Calculated properties

[r²SCAN] Pd5PtAs (space group P4/mmm): unscreened Drude plasma energy = 5.11 eV, minimum Drude plasma frequency over polarization directions = 4.41 eV, first (lowest) plasmon energy = 21.66 eV, negative of the ratio of the real to the imaginary part of the permittivity at 633 nm = 0.34, solar absorptance at zero transmittance = 34 %, visible light transmittance of a 10 nm film = 25 %